Calculated properties

Task: estimate the r2SCAN result for Cs3K3H4F2 (C2).
Answer: cell volume per atom 26 A^3/atom